Computed values

formula, symmetry, theory, result
BaSrZn2O2Te2, P3m1, r2SCAN, stiffness matrix element C11 93.8 GPa; stiffness matrix element C12 43.4 GPa; stiffness matrix element C13 26.2 GPa; stiffness matrix element C33 72.8 GPa; stiffness matrix element C44 22.9 GPa; stiffness matrix element C14 -2.2 GPa
Zr2CuSi2, C2/m, r2SCAN, DOS(EF) 0.42 per eV per atom
Y6Si2Te3S, C2/m, r2SCAN+rVV10, stiffness matrix element C44 73.1 GPa; stiffness matrix element C55 40.4 GPa; stiffness matrix element C66 34.9 GPa; stiffness matrix element C15 17.0 GPa; stiffness matrix element C25 -9.9 GPa; stiffness matrix element C35 -9.1 GPa
La2CuSe, Cmcm, r2SCAN+rVV10, mean Bader effective charge QB of La 1.36 e; mean Bader effective charge QB of Cu -1.20 e; mean Bader effective charge QB of Se -1.51 e
PbHfBr6, C2/m, r2SCAN+rVV10, calculated Eg^dir (with SOC) 2.70 eV
ScMgRhPd, F-43m, r2SCAN, partial DOS of Sc 3d states at EF per eV and Sc atom 0.49; partial DOS of Rh 4d states at EF per eV and Rh atom 0.34; partial DOS of Pd 4d states at EF per eV and Pd atom 0.24
Cs5AsP4S12, P42/m, r2SCAN+rVV10, closest P–S contact distance 1.97 angstrom; closest As–S contact distance 2.57 angstrom; closest Cs–S contact distance 3.54 angstrom
HfZrCo, Fmmm, r2SCAN, bare plasma frequency ωpl 2.52 eV; RMS Fermi velocity 2.44 ×10⁵ m/s; ρ0 × λ 20.2 ×10⁻¹⁶ Ω m²; lowest Drude plasma frequency 2.43 eV; largest principal plasma frequency 2.62 eV; figure of merit ρλ along the optimal transport axis 19.1 ×10⁻¹⁶ Ω m²